Simulation summary

crystal  symmetry  system  theory  cell volume per atom [Å^3/atom]
Mo1 O6 W1  P4mm, No. 99  biaxial ε_∥ = -0.5%, (001) plane  PET-MAD-S 1.6 (machine-learned potential)  14
ZrGeSi2O8  C2/m  -  rigid-ion Morse (force field)  10
Hf1 S8 Zr3  P-4m2, No. 115  -  MACE-MPA-0 (machine-learned potential)  21
Cd2 Cl1 Sb1  R3m, No. 160  -  PET-OMat-S (machine-learned potential)  35
Al1 Cu2 In1 O4  P2/m, No. 10  -  DFT-PBE  12
Mo1 Nb1  Cmmm, No. 65  biaxial ε_∥ = -2%, (001) plane  DFT-PBE  16
O5 Sb1 Ta1  Cmmm, No. 65  -  DFT-PBEsol  19
Cd2 S3 Zn1  P3m1, No. 156  -  MACE-MPA-0 (machine-learned potential)  24